compound & case & method & remark & result \\
\hline
gaseous La(OiPr)2 & name: diisopropoxolanthanum & ωB97M-V//ωB97X-D3(BJ) & not checked against measurements & adiabatic EA 0.67 eV \\
gaseous BH(AsH3) & name: (arsine)hydridoboron & PBE0-D3(BJ)//ωB97X-D3(BJ) & not checked against measurements; a ground state's spin is unsure; a species has a lower, rearranged form; the neutral has a lower form; this method's vertical and adiabatic electronic energies are in an impossible order, so at least one is poor & adiabatic EA (anion rearranges during geometry optimization) 3.66 eV \\
gaseous Hf(OMe)4(NCMe) & name: (acetonitrile)tetramethoxohafnium & B2GP-PLYP-D3(BJ)//ωB97X-D3(BJ) & not checked against measurements; the ion may have a lower form & adiabatic EA 0.20 eV \\